Simulation summary

With r²SCAN on HSE06 geometries, we obtain for Ru on Ga's site in wurtzite GaN (P63mc) (charge 0, spin 1/2, about Cs symmetry, nucleus: N with 3 Ga at 1.91 to 1.95 Å and 1 Ru at 2.03 Å, 2.03 Å from the atom with the most spin, mean of 2 alike) (remark: in a test radical the isotropic part was over 25% off the all-electron value) a ¹⁴N Fermi contact hyperfine constant of 16.8 MHz and a ¹⁴N dipolar HFCC A_dip (A∥ = A_iso + 2A_dip) of 4.68 MHz.
Calculations on Y on Al's site next to a vacancy of Al in wurtzite AlN (P63mc) (charge 0, spin 3/2, about Cs symmetry, nucleus: N with 3 Al at 1.87 to 1.90 Å and 1 Y at 2.61 Å, 3.46 Å from the atom with the most spin) with PBEsol on HSE06 geometries yield a ¹⁴N Fermi contact hyperfine constant of 5.41 MHz, a ¹⁴N dipolar HFCC A_dip (A∥ = A_iso + 2A_dip) of 4.70 MHz, a ¹⁴N NQCC of 1.58 MHz and a net spin within the atom's Voronoi cell of 0.314 electrons.
Calculations on the (C_N–Va_B) defect complex in cubic boron nitride (BN) (No. 216) (charge -1, spin 1/2, about Cs symmetry, nucleus: N with 4 B at 1.56 to 1.59 Å, 2.48 Å from the atom with the most spin, mean of 2 alike) with HSE06 yield a ¹⁴N Fermi contact hyperfine constant of 5.54 MHz, a ¹⁴N dipolar HFCC A_dip (A∥ = A_iso + 2A_dip) of 1.95 MHz, a ¹⁴N NQCC of 0.05 MHz, a net spin within the atom's Voronoi cell of 0.030 electrons, a s-orbital spin population in the atom's PAW sphere of 0.002 electrons and a Np↑ − Np↓ in the atom's PAW sphere of 0.024 electrons.
Calculations on B on Si's site next to Hf on Si's site in beta-Si3N4 (P63/m) (charge 0, spin 1/2, about Cs symmetry, nucleus: N with 1 B at 1.59 Å, 1 Si at 1.76 Å and 1 Hf at 2.04 Å, with the most spin) with DD-PBE0 on HSE06 geometries yield a ¹⁴N Fermi contact hyperfine constant of 25.1 MHz, a ¹⁴N dipolar HFCC A_dip (A∥ = A_iso + 2A_dip) of 34.7 MHz, a ¹⁴N NQCC of 4.45 MHz and a net spin within the atom's Voronoi cell of 0.704 electrons.